| Crystal | Space group | Case | Method | Remark | Result |
|---|---|---|---|---|---|
| vanadyl molybdate(001) | #85 | terminated by O over V and 4 O | r²SCAN+rVV10 | - | surface energy σ 0.36 J/m2 |
| Ga₂Ag₂SeS₃ | #5 | vanadium incorporated on the Ga sublattice | r²SCAN with HSE06 band edges | - | no-phonon line energy for electron trapping by the defect in charge state +1 1.35 eV; E_rel (e⁻ capture at q = +1) 0.20 eV; mean phonon energy of the q → q − 1 electron-capture transition with q = +1 36 meV; Huang–Rhys factor S (lower bound, electron capture, q = +1) 5.6; classical CC-diagram barrier to nonradiative electron trapping by a defect of charge +1 1.64 eV; emission maximum assuming radiative electron capture by a center of charge +1 1.15 eV |
| AlLiK₂P₂(101) | #72 | terminated by KP over LiAl, from the bulk band edges | DFT-HSE06 | - | electron affinity (EA) 1.17 eV |
| monoclinic HfO2 | P21/c | Ta on Hf's site next to interstitial N | DFT-HSE06 | Ta_Hf–N_i can rearrange into a lower defect | (4+/3+) CTL above the VBM 1.16 eV; (4+/3+) CTL below the CBM 4.53 eV; (3+/2+) CTL above the VBM 1.80 eV; (3+/2+) CTL below the CBM 3.89 eV; (2+/0) CTL above the VBM 2.18 eV; (2+/0) CTL below the CBM 3.51 eV |
| chalcopyrite ZnSiSb₂ | - | Al incorporated on the Si sublattice (Al_Si) | r²SCAN+rVV10 with HSE06 band edges | - | (0/1−) CTL above the VBM 0.01 eV; (0/1−) CTL below the CBM 1.16 eV |
| NiTa₄P(001) | #124 | terminated by half a plane of NiP over 4 Ta | DFT-r2SCAN | - | direction-averaged surface stress (tensile positive) 2.5 N/m |
| Hf₃ScSi₄(001) | #6 | terminated by Hf over Si, Si, Hf and Hf | DFT-r2SCAN | - | work function 2.81 eV |
| Bi₂Ge₃O₉ | #176 | Sn incorporated on the Bi sublattice (Sn_Bi) | r²SCAN with HSE06 band edges | - | number of unpaired electrons per defect of charge +1 0.00; number of unpaired electrons per defect of charge 0 1; number of unpaired electrons per defect of charge -1 0.00 |
| Al₅C₃N | #186 | C vacancy (V_C), Wyckoff site 2b, x = 1/3, y = 2/3, z = 0.98 | r²SCAN with HSE06 band edges | further charges may be stable | zero-phonon energy for hole capture at a centre of charge +1 1.33 eV; structural relaxation energy after a defect of charge +1 captures a hole 0.51 eV; mean phonon energy ħω for hole capture at q = +1 67 meV; lower bound to the Huang-Rhys S factor for hole capture at a centre in charge state +1 7.6; classical barrier height Eb for nonradiative h⁺ capture at q = +1 0.33 eV; peak photon energy emitted if hole capture by the +1 charge state is radiative 0.82 eV |
| Zr₃HfO₈ | #1 | Nb incorporated on the Zr sublattice (Nb_Zr), site at 0.53 1.0 0.5, multiplicity 1, Wyckoff letter a | r²SCAN with HSE06 band edges | - | PL band width W(300 K) for hole capture by the 0 state 0.60 eV |
| MoHf₃C₄ | #166 | - | DFT-r2SCAN | - | density of states at the Fermi level with spin-orbit coupling 0.22 per eV per atom |
| Mn₆ScGe₆(101̄0) | #191 | terminated by 2 Ge over 4 Mn | DFT-r2SCAN | - | work function 4.53 eV |